First-principles data

Ge₃N₄ (space group #159) by GGA-PBE -> me* 0.24 m₀
YNbO4 (space group P2/c) by DFT-LDA -> me* 1.90 m₀
wurtzite BP (space group #186), biaxially strained by +1% in the (0001) plane, cell otherwise fixed by DFT-LDA -> me* 0.33 m₀; vs observed: unstrained BP (zincblende, F-43m): electron mass = 0.67 m_e (300 K)
Dion–Jacobson layered perovskite Nb₂LaCsO₇, uniaxial strain ∥ [100]: -2% by r²SCAN -> me* 0.55 m₀
calcium magnesium fluoride CaMgF₄ (space group #36), 16 GPa by GGA-PBE -> me* 0.66 m₀
CdHgZn2S4 (space group P3m1), P3m1 order with 30% unlike pairs by GGA-PBEsol -> me* 0.10 m₀
zinc manganese telluride ZnMnTe₂ (space group #8) by PBE+U -> me* 0.13 m₀
lead cadmium selenide PbCdSe₂ (space group #160) by PBEsol+D3(BJ) -> me* 0.47 m₀